Simulation summary

Crystal; Symmetry; Functional; Result; expt.
monoclinic Na₂GeS₃; P2₁/c; r2SCAN meta-GGA; "energy above the convex hull 0.0 meV per atom; crystal binding energy relative to isolated atoms 3.48 eV per atom; theoretical density 2.53 g/cm^3"; density = 2.51 g/cm³ (monoclinic)
tetragonal CuFeZr₂; P4/mmm; r2SCAN meta-GGA; "maximum ρλ over the transport axes 10.7 ×10⁻¹⁶ Ω m²; current spin polarisation P 32 %"; -
V2MnCoIr2Ga2; P-4m2; r2SCAN meta-GGA; "NN Co–Ga separation 2.55 angstrom; NN Ir–Ga separation 2.55 angstrom; NN V–Ir separation 2.58 angstrom; NN V–Mn separation 2.58 angstrom"; -
cubic Bi₄Ag₃O₁₂; Im3̄; r2SCAN meta-GGA; mean atomic volume 14.6 Å³/atom; -
tetragonal MoWV₂; P4/mmm; r2SCAN meta-GGA; formation energy per atom -0.11 eV per atom; -
tetragonal Zn₂RuMg; P4/mmm; r2SCAN meta-GGA; "abs. cross section per particle volume (small sphere in water, 400–700 nm) 16 μm²/μm³; abs. cross section per particle volume (small sphere in water, 700–1350 nm) 9.0 μm²/μm³"; -
rhombohedral MoHgCs₂Cl₆; R3̄m; r²SCAN+U+rVV10; "mean Bader atomic volume of cesium 39.6 Å^3; mean Bader atomic volume of mercury 25.4 Å^3; mean Bader atomic volume of molybdenum 14.0 Å^3; mean Bader atomic volume of chlorine 31.2 Å^3"; -
ZnIn2Sn; P4/mmm; r2SCAN meta-GGA; "imaginary part of the interband dielectric function at 0.5 eV 101; imaginary part of the interband dielectric function at 0.75 eV 66; imaginary part of the interband dielectric function at 1 eV 63; imaginary part of the interband dielectric function at 1.25 eV 47; imaginary part of the interband dielectric function at 1.5 eV 34; imaginary part of the interband dielectric function at 2 eV 14"; -
cubic PtPd₆Li; Fm3̄m; r2SCAN meta-GGA; "ωp 5.60 eV; √⟨v_F²⟩ 3.58 ×10⁵ m/s; ρλ 6.60 ×10⁻¹⁶ Ω m²; current spin polarisation P -10 %"; -
monoclinic (NH₄)₂Cu(PO₃F)₂·2H₂O; C2/m; r²SCAN+U+rVV10; "absolute value of eQV_zz/h at the copper nucleus 133 MHz; maximum copper nuclear quadrupole resonance (NQR) frequency 66.7 MHz; electric field gradient Vzz at P 7.61 ×10²¹ V/m²; ηQ(P) 0.14; electric field gradient Vzz at F 16.5 ×10²¹ V/m²; ηQ(F) 0.00"; -
Rb2CdZnP2; P-6m2; r²SCAN+SOC; "valence-band spin splitting 0.00 meV; spin-orbit-induced spin splitting in the conduction band 0.00 meV"; -
cubic SnAuCu₃; P2₁3; r2SCAN meta-GGA; "unscreened Drude plasma energy 5.20 eV; ħω of the lowest plasmon 11.53 eV; plasmonic FOM (−Re ε/Im ε) at 633 nm 1.7; percentage of solar radiation absorbed by an opaque slab 21 %; fraction of daylight transmitted by a 10-nm-thick film 33 %; average imaginary part of the interband relative permittivity (800–2500 nm) 71"; -